Simulation summary

clean Si(111)-2×2 with adatoms, band of the antisymmetric Si-H stretch of SiH3 bonded to Si (one mode per cell) at the reacting site after the step Si2H6(g) → Si2H5* + H* (at an adatom and the nearest rest atom (bare Si and bare Si)), 1.5 nm² cell
functional: PBEsol
remark: the product may have lower forms
average bond length for the stretching mode: 1.501 Å

Pd adatom on free-standing single-layer 1H-MoS2 under 2% biaxial tensile strain, with one S vacancy in the top face and one in the bottom face as close as possible, at the transition state for passing through
functional: r2SCAN+rVV10
out-of-plane distance from the center plane of the sheet: 0.40 Å
atoms-in-molecules (AIM) charge on Pd: -0.63 e
Hirshfeld-partitioned spin magnetization on Pd: 0.00 μB
spin moment of the whole cell (N↑ − N↓): 0 μB
minimum Pd–Mo distance: 2.33 Å
energy required to deform the sheet: 2.85 eV

lone Mg ad-atom on Cu(100)
functional: RPBE
remark: the same calculation in r2SCAN+rVV10 missed its lab check on metal adatoms
adatom adsorption energy, E_ads = E(slab+atom) − E(slab) − E(atom): -1.340 eV

sinoite (Si2ON2), cadmium substituting for silicon (CdSi)
functional: r2SCAN
remark: this charge state isn't settled
Bader charge of the Cd atom in charge state +4: 1.31 e
Bader charge of the Cd atom in charge state +2: 1.24 e
Bader charge of the Cd atom in charge state -2: 1.16 e
Bader charge of the Cd atom in charge state -4: 0.72 e

α-quartz SiO2, sodium at an interstitial site (Na_i), net spin 1 μB at charge 0 and 0 μB at charge -1, in a metastable form at charge 0
functional: HISS
remark: one charge is never the lowest (negative U)
configuration coordinate displacement ΔQ for the 0/-1 transition: 8.05 amu^½ Å
largest single-atom relaxation between charge states 0 and -1: 0.55 Å

the reaction MoOCl4* + SiH3* → MoOCl3* + SiH3Cl* on Mo/Si-terminated tetragonal MoSi2(110)
functional: optB88-vdW//rev-vdW-DF2
remark: the same calculation in rev-vdW-DF2 missed its lab check; the barrier may be too low, as DFT didn't follow the whole path
activation barrier from reactants adsorbed at infinite separation: 0.32 eV

wurtzite GaN with Sb on 4.17% of the cation sites, stress-free, one quasi-random Ga46Sb2N48 cell
functional: r2SCAN
remark: not checked against measurements
static dielectric constant in the c-plane, strain-clamped: 11.40
κ33 (static, fixed strain): 12.68

rutile GeO2 (P42/mnm), arsenic substituting for germanium (AsGe), charge -1, atom: O with 2 Ge at 1.84 to 1.85 Å and 1 As at 2.03 Å, 2.0 Å from the defect
functional: PBEsol ΔSCF on r2SCAN geometries
remark: such values missed their lab check
O 1s core-level binding energy shift from the defect-free crystal: -0.99 eV

the gas-phase dissociation NbF5(AsH3)⁺ (in loosely held pieces) → NbF5 + AsH3⁺
functional: ωB97M-V//ωB97X-D3(BJ)
remark: not checked against measurements
E_diss at 0 K: 0.53 eV

clean (110) surface of molybdenum, tricarbonyl(cycloheptatriene)molybdenum adsorbed on a full inhibitor layer of aniline (bound by aniline → C6H6N* + ½ H2; 2.6 per nm²), less one molecule per cell,, 1.54 nm² cell
functional: r2SCAN+rVV10
remark: the adsorbed molecule has taken so much charge that it has all but reacted
d(O_ads–Mo_surf), shortest: 2.06 Å
d(C_ads–Mo_surf), shortest: 2.13 Å
height of the precursor's Mo relative to the undisturbed layer's topmost non-H atom: 0.2 Å
total Bader charge of the adsorbed molecule: -3.16 e

substitutional Cu impurity at a lattice site 3.0 Å beneath the (10-10) surface of Ru
functional: rev-vdW-DF2
Cu height above the topmost atoms of the clean surface: -3.04 Å
off-site displacement of Cu: 0.04 Å
d_min(Cu–Ru): 2.65 Å
QTAIM charge of Cu: 0.09 e
Δr_max (host atoms): 0.03 Å

the reaction Ir(cod)(Cp)* + O* → Ir(Cp)* + cyclo[CH(O)CH2CH2CHCHCH2CH2CH]* on Ir(111), cod: 1,5-cyclooctadiene
functional: harmonic transition-state theory on rev-vdW-DF2
remark: this method missed its lab check on barriers; the path may rise further; only an estimate, as no saddle converged
log10 of the forward reaction rate per site in s⁻¹ at unit coverages and 200 °C: 10.6
log10 of the forward reaction rate per site in s⁻¹ at unit coverages and 300 °C: 11.0
log10 of the forward reaction rate per site in s⁻¹ at unit coverages and 400 °C: 11.3
log10 of the reverse rate coefficient in s⁻¹ per surface site at 300 °C, for unit coverages of the reacting species: -5.1

Si dangling bond back-bonded to three Si atoms near the HfO2/Si(001) interface, 0.7 Å into the Si from interface 2, the lower (001) face of Si against HfO2, total charge 0, reaction: Si• + HCl → Si-Cl + H
functional: r2SCAN + harmonic transition-state theory
remark: one path at one site in one model; the released atom ends up bonded, not free; the products have a lower arrangement; only H's modes are counted; no tunnelling; not checked against measurements
kr,H/kr,D at 125 °C: 2.4
kr,H/kr,D at 400 °C: 1.8

the gas-phase ion-pair formation e⁻ + ScCl3(OMe2) → ScCl2(OMe2)⁺ + Cl⁻ + e⁻
functional: r2SCAN-D4//ωB97X-D3(BJ)
remark: not checked against measurements
thermochemical threshold at 0 K: 7.66 eV

gas-phase reaction Al(N(CH3)2)2(MeCp) → Al(N(CH3)2)2 + MeCp
functional: a collision-limit estimate on r2SCAN-D4//PBE0-D3(BJ) with Lindemann falloff
remark: not checked against measurements
upper-limit log10 k (k in s⁻¹) at 300 °C with 100 Pa of N2 as bath gas: -5.8

ZnTe (F-43m), tantalum at an interstitial site (Ta_i)
functional: DD-RSH-CAM
remark: a lower state may be missing; spin-orbit coupling matters here, and is left out; less sure for a partly filled d or f shell; this method missed its lab check
charge-state transition level (+2/+1) referenced to the VBM: 1.59 eV
charge-state transition level (+2/+1) under the CBM: 1.22 eV
charge-state transition level (+1/0) referenced to the VBM: 2.13 eV
charge-state transition level (+1/0) under the CBM: 0.68 eV
charge-state transition level (0/−1) referenced to the VBM: 2.62 eV
charge-state transition level (0/−1) under the CBM: 0.19 eV